First-principles data

α-cristobalite SiO2(101) with a single-silanol surface concentration of 4.9 × 10¹⁴ cm⁻², reaction La-O-H* + TiCl4 → La-O-TiCl3* + HCl (next cycle's ligand exchange; following O-H* + LaCp3 → O-La(C5H5)2* + CpH and then O-La(C5H5)2* + H2O → O-La(C5H5)(OH)* + CpH and then O-La(C5H5)(OH)* + H2O → O-La(OH)2* + CpH; the grafted La is bonded to two O and two OH of the surface), calculated in a cell of 1.63 square nanometers by transition-state theory on RPBE//r2SCAN+rVV10 (remark: r2SCAN+rVV10 missed its lab check on barriers; a lower path may exist; the starting surface has a lower form) → base-10 logarithm of the forward reaction rate constant (s⁻¹) from the adsorbed complex at 100 °C 7.5, base-10 logarithm of the forward reaction rate constant (s⁻¹) from the adsorbed complex at 200 °C 8.7, base-10 logarithm of the forward reaction rate constant (s⁻¹) from the adsorbed complex at 300 °C 9.5, base-10 logarithm of the forward reaction rate constant (s⁻¹) from the adsorbed complex at 400 °C 10.0